Simulation summary

Bi$_3$SbAsSe$_2$ (P-1)
functional: PET-MAD-S 1.6 (machine-learned potential)
shear modulus (Hill average): 15.42 GPa
Young's modulus (Hill average): 39.90 GPa
highest zone-centre vibration of the computed cell: 180.3 cm⁻¹
energy of mixing from Bi3Sb2Se2 and Bi3As2Se2 in the C2/m structure: 8.724 meV/atom
Poisson's ratio (Hill average): 0.294
longitudinal speed of sound in a polycrystal: 2.653 km/s

PuIn (P4/mmm)
functional: TASK
net moment: 2.98 μB/atom

TiPt$_2$Al (P4/mmm), v$_{\mathrm{Ti}}$ (q = 0) center, 32 atoms/cell
functional: PBEsol
density of states within about 0.4 eV of the Fermi level: 0.676 states/eV per atom

wolframite-type ScTaO$_4$ (P2/c), Lu$_{\mathrm{Sc}}$ center, 1 out of 4
functional: optB88-vdW
remark: doubtful: it includes the strain energy of another functional's geometry
substitution energy: -0.04 eV

Rb2KRhCl6 (P-3m1), neutral Rh interstitial, 30-atom cell
functional: DSH
remark: doubtful
calculated widest gap near the Fermi level: 1.697 eV
calculated gap between filled and empty levels: 1.353 eV

Ba2ZnSe3 (Pnma), neutral Se interstitial, 48-atom cell
functional: HSE06
calculated widest gap near the Fermi level: 1.966 eV
calculated gap between filled and empty levels: 1.966 eV

V$_4$CuTe$_8$(001) (F-43m), film 5.4 angstroms in thickness
functional: PBEsol
surface energy: 0.41 J/m2

SrSc$_2$TiO$_6$ (Pmn2$_1$)
functional: HSE06
lattice constant a: 7.851 Å
lattice constant b: 5.638 Å
lattice constant c: 5.361 Å

Yb$_2$FeS$_4$ thiospinel
functional: SOGGA11
remark: 4f moments left out
density of states within about 0.4 eV of the Fermi level: 0.477 states/eV per atom
spin polarisation near the Fermi level: -97.75 %
largest spin moment on one atom: 3.237 μB

BaZn2Bi2 (P-3m1), (10-11) surface, 7.2 Å film
functional: PBEsol
work function: 3.81 eV

LiAgAlGaS$_4$ (I-4)
functional: PET-OMAD-S+D3(BJ) (machine-learned potential)
elastic Debye temperature: 294.7 K

Fe$_7$GaAl$_4$(10-10) (P-3m1), film 3.5 angstroms in thickness
functional: PBEsol
net moment: 1.30 μB/atom